Computed values

According to transition-state theory on ωB97M-V//r2SCAN+rVV10, acetone adsorbed on a-SiO₂ (4.1 OH/nm²) (1.45 nm² supercell, gas pressure 10 Pa) (remark: not checked against measurements; one patch of a glass that a learned potential made; the slab has a lower form) has a log10 of the equilibrium fractional coverage by the intact molecule, ignoring reactions (250 °C) of -3.0.

At the r²SCAN level, Bᵢ in cubic calcium difluoride shows a Bader charge of the B atom (defect charge +3) of 2.52 e, a Bader charge of the B atom (defect charge +1) of 0.97 e, a Bader charge of the B atom (defect charge 0) of 0.28 e, a Bader charge of the B atom (defect charge -1) of -0.42 e and a Bader charge of the B atom (defect charge -3) of -1.76 e.

According to HSE, interstitial Co in wurtzite AlN (space group P63mc) (with the pure elements as reservoirs) (remark: a lower state may be missing; a hybrid suits this metal reservoir poorly; not checked against measurements) has a formation energy with Fermi level at valence band top (charge -1) of 10.71 eV.

At the r2SCAN+rVV10//rev-vdW-DF2 level, atomic H adsorbed on Al-terminated θ-CuAl2(001) precovered with 9.6 Cl per nm² (surface cell area 1.46 nm²) (remark: the same calculation in rev-vdW-DF2 missed its lab check on clean surfaces; the surface itself rearranges; the layer has a lower arrangement that the search missed; may include a further rebuilding of the surface) shows a formation energy (against H2(g)) of -0.25 eV and a change in adsorption energy from the clean surface (positive if weaker) of -0.18 eV.

According to rev-vdW-DF2, Pt in place of one Si atom 3.2 Å below the Si-terminated Mo3Si(110) surface has a height of Pt above the clean surface's top atoms of -3.20 Å, a displacement of Pt from the lattice site of 0.03 Å, a distance from Pt to the nearest Mo of 2.69 Å, a Bader charge of Pt of -1.24 e and a largest displacement of a host atom of 0.07 Å.

According to HSE06-D3//r2SCAN+rVV10, HCOOH on the wurtzite ZnO(10-10) facet, hydroxylated with 3.0 terminal and 3.0 bridging OH per nm² and carrying 3.0 H₂O per nm² (coverage 0.75 per nm², reacted: split into CHO2 (on Zn) and H (on O), 1 O-H bond opened) (remark: not checked against measurements; other products may be lower) has a reactive adsorption energy from the gas (negative if exothermic) of -1.06 eV.

At the LAK on r2SCAN geometries level, an O atom (bonded to 2 In and 1 Zn; 3.87 Å from the defect) at an O vacancy (charge 0; the missing O was bonded to 3 In; nearest metals In at 1.8 Å, In at 2.3 Å, In at 2.3 Å, Ga at 3.6 Å and Zn at 3.6 Å) in amorphous InGaZnO₄ with a low mass density of 5.53 g cm⁻³ (remark: such values missed their lab check; a learned potential made the glass) shows a quadrupole coupling C_Q of ¹⁷O of 3.39 MHz.

At the RPBE level, Ag on Si's site in MoSi2 (space group I4/mmm) (remark: not checked against measurements; may not be converged with the cell's size) shows a formation energy relative to that of Ag's most stable site (extreme Mo-rich limit, where a native defect costs no energy) of 0.00 eV, a formation energy relative to that of Ag's most stable site (extreme Si-rich limit, where a native defect costs no energy) of 3.39 eV and a formation energy relative to that of Ag's most stable site (chemical potentials midway between their two extremes) of 0.00 eV.